r2SCAN meta-GGA predicts that Pb2HoSbO6 (space group R-3) (no spin) has a mass density of 9.26 g/cm3.
r2SCAN+rVV10 gives Sr2Ca4In3N3 (space group Cmcm) a mass density of 4.31 g/cm3, an energy relative to the most stable decomposition products of 24 meV per atom, a cohesive energy of 3.74 eV/atom and a DOS at the Fermi level of 0.28 per eV per atom.
r2SCAN+rVV10 predicts that Ca1 Rb4 Sb2 (space group R-3m) has a mass density of 2.73 g/cm3, an energy relative to the most stable decomposition products of 214 meV per atom and a cohesive energy of 2.10 eV/atom.
r2SCAN+rVV10 gives Al1 B1 Cs2 S4 (space group Pmmn) a mass density of 3.22 g/cm3 and a cohesive energy of 4.25 eV/atom.
r2SCAN+rVV10 predicts that CdSnAsP (space group I212121) has a mass density of 5.27 g/cm3, an energy relative to the most stable decomposition products of 4 meV per atom and a cohesive energy of 3.02 eV/atom.
GGA-PBEsol gives Na1 Pb1 Pd1 (space group P2_1/m) a mass density of 7.47 g/cm3 and a DOS at the Fermi level of 0.40 per eV per atom.
r2SCAN+D4 predicts that Al1 Cl1 I2 (space group Cmc2_1) has a mass density of 3.26 g/cm3.
Measurements on As2 Ga2 Sr1 (monoclinic, P2/m) find a density of 5.175 g/cm³ (200 K, X-ray density). r2SCAN+rVV10 gives As2 Ga2 Sr1 (space group R-3m) a mass density of 5.19 g/cm3, an energy relative to the most stable decomposition products of 12 meV per atom and a cohesive energy of 3.60 eV/atom.
r2SCAN+rVV10 predicts that As1 F6 Tl1 (space group R-3) has a mass density of 5.66 g/cm3, an energy relative to the most stable decomposition products of -169 meV per atom and a cohesive energy of 3.71 eV/atom.
r2SCAN+rVV10 predicts that ordered In0.5Ga0.5S (space group I4/mcm) has a mass density of 4.54 g/cm3 and a cohesive energy of 3.42 eV/atom.
r2SCAN+rVV10 predicts that NaZnP (space group F-43m) has a mass density of 3.58 g/cm3, an energy relative to the most stable decomposition products of 186 meV per atom and a cohesive energy of 2.47 eV/atom.
r2SCAN meta-GGA gives B1 Ca1 K1 O3 (space group C2/m) a mass density of 2.85 g/cm3, an energy relative to the most stable decomposition products of -12 meV per atom and a cohesive energy of 5.71 eV/atom.
Experiment gives C2 Ca1 (tetragonal, I4/mmm) a density of 2.22 g/cm³ (298 K). GGA-PBE gives C2 Ca1 (space group Immm) a mass density of 3.33 g/cm3, an energy relative to the most stable decomposition products of 229 meV per atom, a cohesive energy of 5.67 eV/atom and a DOS at the Fermi level of 0.25 per eV per atom.
r2SCAN meta-GGA predicts that Ca3 Ga5 Pd2 Zn4 (space group Immm) has a mass density of 6.14 g/cm3, an energy relative to the most stable decomposition products of 32 meV per atom, a cohesive energy of 2.99 eV/atom and a DOS at the Fermi level of 0.42 per eV per atom.
r2SCAN meta-GGA predicts that F4 In1 K1 (space group Cmc2_1) has a mass density of 3.67 g/cm3, an energy relative to the most stable decomposition products of 16 meV per atom and a cohesive energy of 4.05 eV/atom.
r2SCAN meta-GGA predicts that Ba1 Ca1 Cu1 Ga1 (space group Amm2) has a mass density of 4.24 g/cm3, an energy relative to the most stable decomposition products of 88 meV per atom, a cohesive energy of 2.94 eV/atom and a DOS at the Fermi level of 0.80 per eV per atom.